First-principles data

Ti(NH3)I adsorbed on N/Ti-terminated TiN(100)
functional: optB88-vdW//rev-vdW-DF2
remark: the same calculation in rev-vdW-DF2 missed its lab check
formation energy relative to Ti(s), HI(g), NH3(g) and H2(g): -2.05 eV

4H-carborundum, Zn_i, 4H, q = +2
functional: HSE06 (partly with r2SCAN force constants) + T-matrix
remark: not checked against measurements; the defect's scattering is probably a little low; a weak resonance can come from the cell's size
ν_res for phonon scattering: 5.3 THz

amorphous SiO2 with 4.1 Si-CH3 per nm², C atom (in a molecule with no bond to the surface; bonded to 2 H, N and C; one of 4 alike) of intact adsorbed SiH2(NEt2)2, coverage 0.69 per nm²
functional: r2SCAN ΔSCF on r2SCAN+rVV10 geometries
remark: its lab check passed, but had no case like this; one small patch, and a learned potential made the glass
carbon 1s ionisation energy referred to the adsorbate-free surface's vacuum level after calibration against a single measured line: 290.02 eV

bare Ru(0001), reaction [C2H3O2]* + HfI4 → I* + [C2H3O2]HfI3* at a full inhibitor layer of acetic acid (bound by AcOH → C2H3O2* + ½ H2; 7.6 per nm²), 1.57 nm² cell, gas at 10 Pa
functional: transition-state theory on rev-vdW-DF2//r2SCAN+rVV10
remark: not checked against measurements; with estimated vibrations
lg(k/s⁻¹) for the reaction starting from the adsorbed state, 250 °C: -5.9

a-InGaZnO4, Zn atom (bonded to 3 O; to 4 O without the defect; 2.56 Å from the defect) at an O vacancy (charge 0; the missing O was bonded to 2 In and 1 Zn; nearest metals In at 1.7 Å, In at 2.0 Å, Zn at 2.6 Å, Ga at 3.4 Å and Ga at 3.7 Å)
functional: HSE06 on r2SCAN geometries
remark: such values missed their lab check; a learned potential made the glass
⁶⁷Zn quadrupolar coupling constant C_Q: 52.3 MHz

Mo substituting for Al at the Σ5 (310)[001] symmetric tilt grain boundary in RhAl with the CsCl structure, 0.84 nm² per solute atom
functional: GGA-PBEsol
remark: not checked against measurements
change in ideal work of separation per segregant atom, Rice-Wang thermodynamic model, segregant remaining at its as-fractured site (negative if embrittling): 0.69 eV

gas-phase dissociative ionization e⁻ + GeH2Me → GeHMe + H⁺ + 2 e⁻
functional: CCSD(T)//ωB97X-D3(BJ)
remark: not checked against measurements
thermochemical threshold E_th(0 K): 15.99 eV

amorphous multicomponent oxide with In, Ga and Zn cations in a mole ratio of 1:3:2, O atom (bonded to 1 Ga and 2 Zn; 3.65 Å from the defect) at interstitial H (charge +1; as a hydroxyl; nearest metals Zn at 2.4 Å, Zn at 2.5 Å, In at 2.6 Å, Ga at 2.6 Å and In at 2.7 Å)
functional: LAK on r2SCAN geometries
remark: such values missed their lab check; a learned potential made the glass
¹⁷O quadrupole coupling C_Q (eQV_zz/h): 3.51 MHz

CH3CH2CH2* dissociation to CH3CHCH2* + H* at the (111) surface of iridium
functional: RPBE//rev-vdW-DF2
activation energy from the adsorbed reactant: 0.48 eV

single interstitial In atom in a-Si4O5N2, q = +3 e, Fermi level in mid-gap, arithmetic mean over the global-minimum sites of the cells
functional: r2SCAN meta-GGA
remark: not checked against measurements; a learned potential made the glass
solution energy with bulk indium as the reference state: 5.92 eV
solution energy (atomic In reference): 3.52 eV

single gas-phase pair of neutral N and K atoms, lowest electronic state found, head-on collision, vs. center-of-mass energy
functional: scalar-relativistic r2SCAN
remark: not checked against measurements
distance of closest approach at 1 eV: 1.733 Å
distance of closest approach at 3 eV: 1.497 Å
distance of closest approach at 10 eV: 1.178 Å
distance of closest approach at 30 eV: 0.957 Å
distance of closest approach at 100 eV: 0.741 Å
distance of closest approach at 300 eV: 0.541 Å

[CeF(OH)(H2O)6]2+ (solvent: water), square antiprism, S = 0
functional: ωB97M-V/SMD//B3LYP-D4 with no outer waters
intrinsic atomic orbital (IAO) charge of the Ce atom: 1.45 e
IAO-derived charge of ligand F: -0.43 e
average H2O ligand charge (IAO): 0.20 e
partial charge on the hydroxide ligand from intrinsic atomic orbital analysis: -0.21 e
maximum hydrogen IAO charge: 0.436 e

gaseous IrF3Cl⁺, singlet, cation of: chlorotrifluoroiridium
functional: ωB97X-D3(BJ)
remark: a ground state's spin is unsure
zero point energy (ZPE): 0.211 eV
lowest harmonic vibrational wavenumber: 93 1/cm
maximum harmonic wavenumber ν̃_max: 776 1/cm

gaseous GeMe3(OCH2CF3)⁻, doublet, anion of: trimethyl(2,2,2-trifluoroethoxy)germane
functional: ωB97X-D3(BJ)
remark: the ion is at best metastable
∠(C–Ge–O)_max: 163 deg

Gd,Ge-codoped polar orthorhombic (Pca2_1) HfO2 with Gd on 12.5% and Ge on 6.25% of the cation sites and compensating vacancies on 3.12% of the O sites, 0 GPa, Hf26Gd4Ge2O62 quasirandom supercell, single configuration
functional: HSE06 hybrid DFT
remark: not checked against measurements
polycrystalline bulk modulus in the Hill approximation: 191 GPa
shear modulus (Voigt–Reuss–Hill average): 86 GPa

one Kr atom on free-standing graphene with a six-atom hole (one ring)
functional: HSE06-D3(BJ) on r2SCAN+rVV10 geometries
remark: r2SCAN+rVV10 missed its lab check on the few such cases measured
E_ads (physisorption, negative = bound): -0.167 eV

gallium monoarsenide (GaAs), V_Ga-N_As complex, charge -1, spin 1, about Cs symmetry, nucleus: As with 3 Ga at 2.44 to 2.46 Å, with the most spin, mean of 2 alike
functional: r2SCAN on HSE06 geometries
C_Q(⁷⁵As): 58.6 MHz
spin density integrated over the atom's Voronoi cell: 0.405 electrons

Ni substituting for Al at the Σ5 (310)[001] symmetric tilt grain boundary in NiAl with the CsCl structure, antisite areal density 1/0.78 nm⁻²
functional: RPBE
remark: not checked against measurements
ΔE_seg for the lowest-energy segregation site, bulk NiAl substitutional reference (negative = attractive): -0.56 eV

Ga3 Ni5 (space group Cmmm), r2SCAN-relaxed structure, c < a < b
functional: r2SCAN meta-GGA
specific Sharvin conductance, (111) plane: 0.582 ×10¹⁵ S/m²

amorphous multicomponent oxide with In, Ga and Zn cations in a mole ratio of 10:1:1, O atom (bonded to 3 In and 1 Zn; 2.90 Å from the defect) at interstitial H (charge +1; as a hydroxyl; nearest metals In at 2.5 Å, In at 2.6 Å, Zn at 2.8 Å, In at 3.1 Å and Ga at 3.3 Å)
functional: r2SCAN meta-GGA
remark: not checked against measurements; a learned potential made the glass; without the cell's charged background, about 0.2 eV higher per unit of positive charge; with the core hole its sign may differ
O 1s binding energy shift in the initial-state approximation, relative to the O mean in the pristine film: -0.19 eV
O 1s binding energy shift in the initial-state approximation, relative to the same atom without the defect: 0.11 eV

B2H6/AlN(10-10), clean surface, 1.08 intact molecules per nm²
functional: r2SCAN+rVV10
remark: at best metastable, as a reacted form is lower in r2SCAN+rVV10
adsorbate charge state from Bader charge analysis (net charge, electron gain negative): -0.15 e
ΔE_vac on adsorption: -0.55 eV

BN (space group F-43m), interstitial W
functional: DD-RSH-CAM
remark: a lower state may be missing; not converged with the cell's size; this method missed its lab check on levels
zero-phonon energy for electron capture at a centre of charge +1: 3.66 eV
relaxation energy for electron capture in charge state +1: 0.52 eV
mean phonon energy ħω for electron capture at q = +1: 137 meV
lower-bound Huang-Rhys factor for capture of an electron by the defect with charge +1: 3.8
classical ΔE_b for nonradiative electron capture at charge +1: 4.78 eV
PL band maximum ħω_max for radiative capture of a CBM electron in charge state +1: 3.14 eV

beta-gallium sesquioxide (space group C2/m), V_Ga-F_O complex, charge -1, spin 1/2, on the Ga site with 4 O at a mean 1.84 Å and the O site with 3 Ga at a mean 1.91 Å, about Cs symmetry, nucleus: Ga with 4 O at 1.82 to 1.86 Å, 4.28 Å from the atom with the most spin
functional: HSE06 hybrid DFT
remark: the isotropic part lacks core polarization
principal value of A(⁶⁹Ga) closest to zero: -3.21 MHz
intermediate-magnitude principal value of the ⁶⁹Ga hyperfine tensor: -4.42 MHz
largest-magnitude principal value of the ⁶⁹Ga hyperfine tensor: -4.44 MHz

gas-phase negative ion formation via e⁻ + SnH3F → SnH2F + H⁻
functional: PBE0-D3(BJ)//ωB97X-D3(BJ)
remark: not checked against measurements
thermochemical threshold E_th(0 K): 2.47 eV

the reaction SiCl2N(CH3)2* → SiClN(CH3)2* + Cl* on Si-terminated CoSi2(111)
functional: optB88-vdW//rev-vdW-DF2
remark: the same calculation in rev-vdW-DF2 missed its lab check
activation energy from the adsorbed reactant: 0.58 eV

Janus MoSSe homobilayer with atomic sequence S-Mo-Se-Se-Mo-S and stacking sequence AbA BcB from bottom to top, stacking order: bottom → top, anions: uppercase
functional: rev-vdW-DF2 with spin-orbit coupling
remark: not checked against measurements
valence band splitting at the K point (top two bands): 48 meV
site-averaged interlayer electrostatic potential difference φ_upper − φ_lower: -37.1 mV

supported Ir_2 cluster on a single layer of MoSe2, unreacted on the surface
functional: HSE06+D3(BJ)//r2SCAN+rVV10
remark: the same calculation in r2SCAN+rVV10 missed its lab check; rests on an intact structure that is metastable against reacting with the surface; the flat form isn't level
energy of the heaped or upright form less the flat-lying form: 0.08 eV

diffusion of the Al vacancy along the coincidence interface of Al3Sc(111) with Si-terminated 3C-SiC(111), domain-matched at 4:13 surface unit cells, 13.9° twist, SiC carrying strains of 4.1% and 4.1%
functional: RPBE
remark: the same calculation in r2SCAN missed its lab check; an idealized interface
segregation energy of the defect from the Al3Sc lattice interior (negative = trapped at the boundary): -0.58 eV

[VOF4(H2O)]⁻ anion in water, S = 0 state in an octahedral environment
functional: B3LYP-D4/C-PCM with 12 explicit outer waters
mean length of the V–F bonds: 1.832 Å
mean distance from vanadium to its oxo oxygen atoms: 1.568 Å
mean vanadium–oxygen distance for inner-sphere water ligands: 2.366 Å
number of H-bonds donated by the solute to the outer waters: 2
n_HB accepted from outer-shell waters: 6

amorphous oxide of In and Zn in the atomic ratio 1:1, H atom (of a hydroxyl; nearest O at 0.972 and 2.95 Å; its O has Zn at 2.17 Å (which has 5 O), In at 2.28 Å (6 O), In at 2.30 Å (6 O)) at interstitial H (charge -1; as a hydroxyl; nearest metals In at 2.3 Å, In at 2.7 Å, Zn at 2.8 Å, In at 2.8 Å and Zn at 3.0 Å)
functional: HSE06 on r2SCAN geometries
remark: such values missed their lab check, which had only other elements; a learned potential made the glass; it may ionize in a larger cell; metals trap two of the electrons, and in HSE06 such forms are almost never as stable as charge +1; includes a lasting rearrangement of the glass
²H quadrupolar coupling constant (C_Q): 0.294 MHz
η_Q: 0.03

gas-phase reaction SiCl(CH3)3 + SiF(OH)(OSiH3)2 → Si(CH3)3(OSiF(OSiH3)2) + HCl, second reactant: a molecular model of a silanol beside a fluoride; surface modeled: silica
functional: ωB97M-V//ωB97X-D3(BJ)
remark: not checked against measurements
enthalpy change of the reaction at 298 K: -19.7 kJ/mol
molar Gibbs energy change on reaction at 100 °C and a pressure of 1 bar: -2.9 kJ/mol
molar Gibbs energy change on reaction at 200 °C and a pressure of 1 bar: 2.3 kJ/mol
molar Gibbs energy change on reaction at 300 °C and a pressure of 1 bar: 7.6 kJ/mol
molar Gibbs energy change on reaction at 400 °C and a pressure of 1 bar: 12.9 kJ/mol

gas-phase dissociative electron attachment e⁻ + Hacnac → CH3NHC(CH2)CHC(O)CH3 + H⁻, parent molecule: 4-methylamino-3-penten-2-one
functional: B2GP-PLYP-D3(BJ)//ωB97X-D3(BJ)
remark: not checked against measurements
thermochemical threshold E_th(0 K): 3.34 eV